With r2SCAN, harmonic, we obtain for hexagonal NaPd3Hg5 (P6/mmm, #191) (element: Na) a r2SCAN rms vibrational amplitude of Na per Cartesian direction at 298 K of 0.328 Å.